Simulation summary

Within r²SCAN+rVV10, trigonal Ba$_{3}$FeTa$_{2}$O$_{9}$ (P$\bar{3}$m1, #164) is found to have a maximum local spin moment of 3.676 μ_B.

Cs2IrF2Br4 (C2/m) was studied in vdW-DF2, where its maximum local spin moment equals 0.654 μ_B.